First-principles data

Task: estimate the LAK on r2SCAN geometries result for an O atom (bonded to 1 In and 3 Zn at 1.96 to 2.11 Å) (the higher in coupling of 2 such) in amorphous In-Ga-Zn oxide (In:Ga:Zn = 1:1:4) (defect-free, quenched sample 4) (remark: such values missed their lab check; a learned potential made the glass).
Answer: electric quadrupole coupling constant C_Q of the O-17 nucleus 1.93 MHz

Q: What does HSE06 on r2SCAN geometries give for an O atom (bonded to 3 In and 1 Ga; 3.99 Å from the defect) at interstitial H (charge +1; as a hydroxyl; nearest metals In at 2.4 Å, In at 2.6 Å, In at 2.7 Å, In at 2.7 Å and Ga at 2.9 Å) in indium gallium oxide (amorphous, 2 In per 1 Ga) (remark: such values missed their lab check; a learned potential made the glass)?
A: The electric quadrupole coupling constant C_Q of the O-17 nucleus is -1.70 MHz.

Task: estimate the LAK on r2SCAN geometries result for an O atom (bonded to 1 In, 1 Ga and 2 Zn; 2.69 Å from the defect) at an O vacancy holding one H (charge -1; as H on metal; the missing O was bonded to 1 In and 2 Ga; nearest metals Ga at 1.5 Å, Zn at 1.6 Å, Zn at 2.3 Å, Ga at 2.5 Å and Ga at 3.0 Å) in amorphous-phase InGaZnO4 (remark: such values missed their lab check; a learned potential made the glass; metals trap two of the electrons, and in HSE06 such forms are almost never as stable as charge +1).
Answer: electric quadrupole coupling constant C_Q of the O-17 nucleus -2.33 MHz

Q: What does r2SCAN with semicore states give for an O atom (bonded to 1 In, 1 Ga and 1 Zn at 1.86 to 2.12 Å) in amorphous oxide with a metal composition of In:Ga:Zn = 1:3:2 (defect-free quenched configuration #4) (remark: such values missed their lab check; a learned potential made the glass; the sign means little, as η is near 1)?
A: The electric quadrupole coupling constant C_Q of the O-17 nucleus is 5.84 MHz.

Q: What does r2SCAN meta-GGA give for an O atom (bonded to 2 Ga and 1 Zn; 2.73 Å from the defect) at an O vacancy holding two H (charge 0; as two H on metals; the missing O was bonded to 3 Ga; nearest metals Ga at 1.9 Å, Ga at 2.0 Å, Ga at 2.4 Å, Ga at 3.3 Å and Ga at 3.4 Å) in gallium zinc oxide (amorphous, 2 Ga per 1 Zn) (remark: such values missed their lab check; a learned potential made the glass; the sign means little, as η is near 1)?
A: The electric quadrupole coupling constant C_Q of the O-17 nucleus is -3.40 MHz and the quadrupolar asymmetry is 0.96.

Q: What does HSE06 on r2SCAN geometries give for an O atom (bonded to 3 In; to 4 In without the defect; 2.94 Å from the defect) at interstitial H (charge -1; as a hydroxyl; nearest metals In at 2.6 Å, In at 2.8 Å, Zn at 2.8 Å, In at 2.9 Å and Zn at 3.0 Å) in amorphous oxide with a metal composition of In:Ga:Zn = 4:2:3 (remark: such values missed their lab check; a learned potential made the glass; it may ionize in a larger cell; metals trap two of the electrons, and in HSE06 such forms are almost never as stable as charge +1; the sign means little, as η is near 1)?
A: The electric quadrupole coupling constant C_Q of the O-17 nucleus is 5.00 MHz.

Task: estimate the r2SCAN with semicore states result for an O atom (bonded to 3 In and 1 Ga at 1.91 to 2.21 Å) in amorphous oxide with a metal composition of In:Ga:Zn = 4:1:1 (defect-free quenched configuration #1) (remark: such values missed their lab check; a learned potential made the glass).
Answer: electric quadrupole coupling constant C_Q of the O-17 nucleus 1.66 MHz

Q: What does HSE06 on r2SCAN geometries give for an O atom (bonded to 1 In, 1 Ga and 1 Zn; 3.99 Å from the defect) at interstitial H (charge +1; as a hydroxyl; nearest metals Zn at 2.6 Å, In at 2.6 Å, In at 2.6 Å, Zn at 3.0 Å and Ga at 3.0 Å) in amorphous In-Ga-Zn oxide (In:Ga:Zn = 2:1:1) (remark: such values missed their lab check; a learned potential made the glass)?
A: The electric quadrupole coupling constant C_Q of the O-17 nucleus is 4.11 MHz.

Task: estimate the LAK on r2SCAN geometries result for an O atom (bonded to 1 In and 4 Zn; 3.38 Å from the defect) at an O vacancy (charge +2; the missing O was bonded to 4 Zn; nearest metals Zn at 1.9 Å, Zn at 2.0 Å, Zn at 2.1 Å, Zn at 2.5 Å and Zn at 2.9 Å) in indium zinc oxide (amorphous, 1 In per 5 Zn) (remark: such values missed their lab check; a learned potential made the glass; the sign means little, as η is near 1).
Answer: electric quadrupole coupling constant C_Q of the O-17 nucleus -2.31 MHz

Task: estimate the r2SCAN meta-GGA result for an O atom (bonded to 1 In and 2 Ga; 3.43 Å from the defect) at interstitial H (charge -1; as a hydroxyl; nearest metals Ga at 2.4 Å, Ga at 2.4 Å, In at 2.5 Å, In at 2.6 Å and Ga at 3.0 Å) in amorphous In-Ga oxide (In:Ga = 1:5) (remark: such values missed their lab check; a learned potential made the glass; metals trap two of the electrons, and in HSE06 such forms are almost never as stable as charge +1).
Answer: electric quadrupole coupling constant C_Q of the O-17 nucleus 4.42 MHz and quadrupolar asymmetry 0.47

Task: estimate the r2SCAN meta-GGA result for an O atom (bonded to 3 Ga at 1.82 to 1.91 Å) in indium gallium oxide (amorphous, 1 In per 2 Ga) (defect-free quenched configuration #1) (remark: such values missed their lab check; a learned potential made the glass).
Answer: electric quadrupole coupling constant C_Q of the O-17 nucleus 5.67 MHz and quadrupolar asymmetry 0.26

Q: What does HSE06 on r2SCAN geometries give for an O atom (bonded to 1 Ga and 3 Zn; 3.48 Å from the defect) at an O vacancy (charge 0; the missing O was bonded to 4 Zn; nearest metals Zn at 1.5 Å, Zn at 1.6 Å, Zn at 2.3 Å, Zn at 2.4 Å and Zn at 3.6 Å) in gallium zinc oxide (amorphous, 1 Ga per 5 Zn) (remark: such values missed their lab check; a learned potential made the glass)?
A: The electric quadrupole coupling constant C_Q of the O-17 nucleus is 3.72 MHz.

Q: What does r2SCAN meta-GGA give for an O atom (bonded to 3 Ga; 3.14 Å from the defect) at an O vacancy holding two H (charge 0; as two H on metals; the missing O was bonded to 3 Ga; nearest metals Ga at 1.8 Å, Ga at 1.8 Å, Ga at 2.5 Å, Ga at 3.1 Å and Ga at 3.5 Å) in amorphous-phase Ga2O3 (remark: such values missed their lab check; a learned potential made the glass)?
A: The electric quadrupole coupling constant C_Q of the O-17 nucleus is 6.13 MHz and the quadrupolar asymmetry is 0.21.

Task: estimate the LAK on r2SCAN geometries result for an O atom (bonded to 4 In at 2.08 to 2.60 Å) in indium gallium oxide (amorphous, 3 In per 1 Ga) (defect-free quenched configuration #3) (remark: such values missed their lab check; a learned potential made the glass).
Answer: electric quadrupole coupling constant C_Q of the O-17 nucleus 2.60 MHz

Q: What does HSE06 on r2SCAN geometries give for an O atom (bonded to 3 Zn; 3.33 Å from the defect) at an O vacancy (charge +2; the missing O was bonded to 4 Zn; nearest metals Zn at 2.4 Å, Zn at 2.5 Å, Zn at 2.5 Å, Zn at 2.6 Å and Zn at 2.8 Å) in indium zinc oxide (amorphous, 1 In per 3 Zn) (remark: such values missed their lab check; a learned potential made the glass)?
A: The electric quadrupole coupling constant C_Q of the O-17 nucleus is 4.80 MHz.

Task: estimate the HSE06 on r2SCAN geometries result for an O atom (bonded to 1 In, 1 Ga and 2 Zn at 1.96 to 2.11 Å) in amorphous In-Ga-Zn oxide (In:Ga:Zn = 2:2:1) (defect-free, quenched sample 7) (remark: such values missed their lab check; a learned potential made the glass).
Answer: electric quadrupole coupling constant C_Q of the O-17 nucleus -1.59 MHz